DFT results

Formula & Functional & Distance to the nearest Pd atom (at the easiest hop's saddle) [Å] & Height above the clean surface's outermost atom (at the easiest hop's saddle) [Å] & Bader charge (at the easiest hop's saddle) [e] & Magnitude of its Hirshfeld spin moment (at the easiest hop's saddle) [μB] \\
\hline
a single Ga adatom on Pd(100) & DFT-PBEsol & 2.37 & 1.91 & 0.50 & 0.00 \\